Simulation summary

Task: estimate the r²SCAN ΔSCF on r²SCAN+rVV10 geometries result for a surface Rh atom (bonded to 9 Rh, and to P and Cl of the adsorbate; 0.2 Å above the adsorbate-free surface's top heavy atom) beside reacted PCl3 (split into P (on Rh) and 3 × Cl (on Rh)) on clean Rh(111) (at a coverage of 1.01/nm²) (remark: its lab check passed, but had no case like this; other products may be lower).
Answer: Rh 3d5/2 binding energy (referenced to the Fermi level, calibrated to one measured line) 306.98 eV, ΔE$_{B}$(Rh 3d5/2) relative to the substrate line -0.24 eV, initial-state component of the Rh 3d5/2 binding energy shift with respect to the substrate line -0.36 eV and ΔBE_final(Rh 3d5/2) vs. substrate peak 0.12 eV